Calculations on CaAl2C2 (P-3m1) with r²SCAN yield a cell volume per atom of 13 Å^3/atom.
Calculations on KInSe (Pmn21) (gap: HSE06, wavelength: 589, thickness: 500) with an independent-particle absorption spectrum (r2SCAN+rVV10, shifted to HSE06's gap) yield a calculated absorption onset offset E_onset − E_g of 0.08 eV, an index of refraction at 589 nm of 3.17 and a birefringence at 589 nm of 0.384.
Calculations on BaFe2N2 (Ibam) with r²SCAN yield a theoretical density of 5.15 g/cc, a ΔE vs. competing phases of 27 meV atom⁻¹ and a cohesive energy E_c of 4.63 eV/atom.
With Boltzmann equation in r2SCAN+U, we obtain for rhombohedral Ni2Ba3O6 (R-3c) (temperature: 300) an average phonon linewidth-to-frequency ratio at 300 K from the Boltzmann transport equation with r2SCAN+U of 4.00 % and a κ_C/(κ_P + κ_C) at T = 300 K (r2SCAN+U phonon BTE) of 11.00 %.
With perturbation theory (r2SCAN), we obtain for trigonal ordered PbAs0.25P0.75 (P-3) (temperature: 600, bands: hse06, carriers: holes, doping: 19) a high-frequency dielectric constant ε_∞ used in the AMSET calculation of 16.0.
Calculations on tetragonal Au4SiSe4 (I-42m) (temperature: 900, bands: hse06, carriers: holes, doping: 19) with perturbation theory (r2SCAN) yield a high-frequency dielectric constant ε_∞ used in the AMSET calculation of 9.8.
Experiment gives GaSb (F-43m) a density of 5.6137 g/cm³ (single crystal, 298 K) and a cohesive energy of 580 kJ/mol (zinc blende). Calculations on zinc-blende GaSb (F-43m) with r2SCAN+rVV10 yield a theoretical density of 5.59 g/cc, a ΔE vs. competing phases of -206 meV atom⁻¹ and a cohesive energy E_c of 3.12 eV/atom.
Calculations on the (100) surface plane of cubic Ag6MgLi (Fm-3m) with r²SCAN yield an E_surf of 0.9 J/m^2.
Calculations on hexagonal Ni5Sb4Se (P63/mmc) with r²SCAN yield a K_0 of 124 GPa.
Calculations on trigonal Hf2N (P-3m1) with r²SCAN yield a theoretical density of 13.25 g/cc, a ΔE vs. competing phases of -2 meV atom⁻¹, a cohesive energy E_c of 7.20 eV/atom and a DOS(E_F) of 0.71 per eV per atom.
Calculations on InGeTe2 (R-3m) with r2SCAN+rVV10, from the Fermi surface yield an average unscreened plasma frequency of 5.09 eV.
Calculations on monoclinic PtPdNd2O5 (Pm) (temperature: 300) with HSE06 yield a HSE06 lattice thermal conductivity κ_lat in the c direction at 300 K from the phonon Boltzmann equation of 6.33 W/m·K.